Within PBEsol, face-centered cubic rhenium is found to have a compression modulus of 392 GPa. Experimentally, Re (P63/mmc) has a bulk modulus of 372 GPa (300 K).

L12 PdAu3 (Pm-3m) was studied in PBEsol, where its compression modulus equals 182 GPa.